Simulation summary

We ran ωB97M(2)//PBE0-D3(BJ) on the gas-phase reaction MoO2I → MoO2 + I (remark: not checked against measurements) and found that its ΔHr(T = 298 K) is 321.4 kJ mol⁻¹.

We ran PBE0-D3(BJ) on the gas-phase reaction Hf(MeCp)2Me(OMe) + NH3 → Hf(MeCp)2(NH2)(OMe) + CH4 (remark: not checked against measurements) and found that its 298 K reaction enthalpy is -86.5 kJ mol⁻¹ and its reaction entropy at 298 K and 1 bar is -12 J/(mol K).

When the gas-phase reaction Ir(EtCp)(CO)2 → Ir(CO)2 + EtCp is calculated with ωB97M(2)//PBE0-D3(BJ) (remark: not checked against measurements; far from the other functionals; spin-orbit coupling is treated only roughly), the ΔHr(T = 298 K) is 429.9 kJ mol⁻¹.

We ran PBE0-D3(BJ) on the gas-phase reaction Si(nPr)Cl3 + NH3 → SiCl3(NH2) + C3H8 and found that its 298 K reaction enthalpy is -47.1 kJ mol⁻¹ and its reaction entropy at 298 K and 1 bar is 22 J/(mol K).

When the gas-phase reaction CH2CHNCH2 → CH2NH + C2H2 is calculated with r2SCAN+rVV10//PBE0-D3(BJ) (remark: not checked against measurements), the ΔHr(T = 298 K) is 178.4 kJ mol⁻¹.

When the gas-phase reaction Ta(CH3O)5 → TaH(CH3O)4 + HCHO is calculated with r2SCAN-D4//PBE0-D3(BJ) (remark: not checked against measurements), the ΔHr(T = 298 K) is 223.5 kJ mol⁻¹.

When the protonolysis reaction SiF4(g) + CH3OH(g) → SiF3OCH3(g) + HF(g) is calculated with ωB97M-V//ωB97X-D3(BJ), the ΔHr(T = 298 K) is 25.6 kJ mol⁻¹, the reaction free energy ΔG at 100 °C and 1 bar is 25.1 kJ mol⁻¹, the reaction free energy ΔG at 200 °C and 1 bar is 25.4 kJ mol⁻¹, the reaction free energy ΔG at 300 °C and 1 bar is 25.6 kJ mol⁻¹ and the reaction free energy ΔG at 400 °C and 1 bar is 25.8 kJ mol⁻¹.

We ran r2SCAN-D4//PBE0-D3(BJ) on the gas-phase reaction SiH3(NSi2H6) + NH3 → SiH3(NH2) + disilazane (NSi2H6: disilylamido) (remark: not checked against measurements) and found that its 298 K reaction enthalpy is 14.7 kJ mol⁻¹.

When the gas-phase reaction Ti(OMe)3(OEt) → Ti(OH)(OMe)3 + C2H4 is calculated with r2SCAN-D4//PBE0-D3(BJ) (remark: not checked against measurements), the 298 K reaction enthalpy is 72.1 kJ mol⁻¹.

When the gas-phase reaction ZnEt2 + H2S → ZnEt(SH) + C2H6 is calculated with ωB97M(2)//PBE0-D3(BJ) (remark: not checked against measurements), the 298 K reaction enthalpy is -122.4 kJ mol⁻¹.

When the gas-phase reaction Al(OtBu)3 + HF → AlF(OtBu)2 + tBuOH is calculated with ωB97M(2)//PBE0-D3(BJ) (remark: not checked against measurements), the 298 K reaction enthalpy is -40.3 kJ mol⁻¹.

When the gas-phase reaction RuCp(allyl)(CO) + H2 → RuCpH(CO) + propene is calculated with r2SCAN-D4//PBE0-D3(BJ) (remark: not checked against measurements), the 298 K reaction enthalpy is 134.8 kJ mol⁻¹.

We ran PW6B95-D3(BJ)//ωB97X-D3(BJ) on the gas-phase insertion SiHCl3 + SiF2 → SiHF2SiCl3 and found that its ΔHr(T = 298 K) is -114.5 kJ mol⁻¹.

When the gas-phase abstraction Ru(PhEt)(chd) + CH3 → Ru(cyclo[C(CHCH3)CHCHCHCHCH])(chd) + CH4 (PhEt: ethylbenzene, chd: 1,3-cyclohexadiene) is calculated with ωB97M-V//ωB97X-D3(BJ) (remark: this method missed its lab check on transition metals' reaction enthalpies), the ΔHr(T = 298 K) is -60.4 kJ mol⁻¹, the reaction free energy ΔG at 100 °C and 1 bar is -59.9 kJ mol⁻¹, the reaction free energy ΔG at 200 °C and 1 bar is -59.8 kJ mol⁻¹, the reaction free energy ΔG at 300 °C and 1 bar is -59.7 kJ mol⁻¹ and the reaction free energy ΔG at 400 °C and 1 bar is -59.5 kJ mol⁻¹.

When the gas-phase reaction Al(C2H5)F2 → AlF2 + C2H5 is calculated with PBE0-D3(BJ) (remark: not checked against measurements), the ΔHr(T = 298 K) is 315.3 kJ mol⁻¹ and the reaction entropy at 298 K and 1 bar is 175 J/(mol K).

We ran r2SCAN-D4//ωB97X-D3(BJ) on the gas-phase reaction Si(CH3)3(N(CH3)2) + SiF(OSiH3)3 → SiF(CH3)3 + Si(OSiH3)3(N(CH3)2) (second reactant: a molecular model of a fluoride; surface modeled: silica) (remark: not checked against measurements) and found that its ΔHr(T = 298 K) is -19.3 kJ mol⁻¹.

When the gas-phase reaction Rh(allyl)(C2H4)2 + H2 → RhH(C2H4)2 + propene is calculated with r2SCAN-D4//PBE0-D3(BJ) (remark: not checked against measurements), the 298 K reaction enthalpy is 73.2 kJ mol⁻¹.

When the gas-phase reaction Si(CH3)3(OCH3) + Si(OH)(OSiH3)3 → Si(CH3)3(OSi(OSiH3)3) + CH3OH (second reactant: a molecular model of a lone silanol; surface modeled: silica) is calculated with PBE0-D3(BJ)//ωB97X-D3(BJ) (remark: not checked against measurements), the ΔHr(T = 298 K) is -28.2 kJ mol⁻¹.

We ran PW6B95-D3(BJ)//ωB97X-D3(BJ) on the formation of PtH(OH)Cl2(CO)2 from PtCl2(CO)2 and H2O by gas-phase oxidative addition (remark: the same calculation in ωB97M-V missed its lab check on transition metals' reaction enthalpies) and found that its ΔHr(T = 298 K) is 202.7 kJ mol⁻¹.

We ran PW6B95-D3(BJ)//ωB97X-D3(BJ) on the protonolysis reaction SnCl4(g) + N2H4(g) → Sn(NH2NH)Cl3(g) + HCl(g) and found that its ΔHr(T = 298 K) is 67.7 kJ mol⁻¹.

When the gas-phase reaction AsH2(NiPr2) → AsH3 + iPrN=CMe2 is calculated with ωB97M-V//PBE0-D3(BJ) (remark: not checked against measurements), the 298 K reaction enthalpy is 28.0 kJ mol⁻¹, the reaction Gibbs free energy at 298 K and 1 bar is -24 kJ mol⁻¹, the reaction Gibbs free energy at 500 K and 1 bar is -59 kJ mol⁻¹ and the reaction Gibbs free energy at 700 K and 1 bar is -93 kJ mol⁻¹.

When the gas-phase reaction Hf(OMe)3(OEt) → HfH(OMe)3 + MeCHO is calculated with CCSD(T)//PBE0-D3(BJ) (remark: not checked against measurements), the 298 K reaction enthalpy is 231.2 kJ mol⁻¹.

When the gas-phase reaction Sb(SiMe3)3 + H2O → Sb(SiMe3)2(OH) + SiHMe3 is calculated with CCSD(T)//PBE0-D3(BJ) (remark: not checked against measurements), the 298 K reaction enthalpy is 66.5 kJ mol⁻¹.

When the gas-phase reaction CH3N(CH3)CH2CHCH2 → HN(CH3)2 + CH2CCH2 is calculated with ωB97M(2)//PBE0-D3(BJ) (remark: not checked against measurements), the ΔHr(T = 298 K) is 122.1 kJ mol⁻¹.